| Crystal | Space group | System | Theory | Result |
|---|---|---|---|---|
| MnFe2Pt8 | C2/m | (001) surface, 11.8 Å film | vdW-DF2 | work function 5.28 eV |
| ordered Sr0.5Ca1.5Ge | Pmc21, No. 26 | (1 1 0)-oriented surface, slab thickness = 8.5 Å | DFT (r2SCAN) | ionization potential 2.51 eV |
| D019 Ti3Al | - | (10-10)-oriented surface, slab thickness = 19.7 Å | DFT (PBEsol) | surface energy 2.25 J/m2 |
| ordered W0.75Mo0.25 | P4/nmm, No. 129 | (1 0 0)-oriented surface, slab thickness = 6.3 Å | hybrid DFT (HSE06) | work function 3.91 eV |